{"compound": "Ta₂Nb₂BaO₁₁", "space_group": "R3̄m", "method": "DFT-PBE", "D_calc [g/cm^3]": 5.205, "mean nearest-neighbour distance [Å]": 1.939, "length of lattice vector a [Å]": 5.789, "unit-cell parameter c [Å]": 28.40, "average Ta-site bond length (4 nearest neighbors) [Å]": 1.860}
{"compound": "In₅Co₂Zr₄", "space_group": "P2/m", "system": "+1.5% (001) biaxial strain", "method": "DFT-PBE", "V/N [Å^3/atom]": 21.1}
{"compound": "Li2O", "space_group": "Pn-3m", "method": "GW (G0W0@PBE)", "calculated smallest valence-to-conduction band gap at the same k-point [eV]": 5.102}
{"compound": "Ga₄Zn₃Mg₃N₈", "space_group": "C2", "system": "in the unit cell of Mg₃Zn₃Al₄N₈", "method": "DFT-PBE", "conduction-band effective mass [m_e]": 0.15}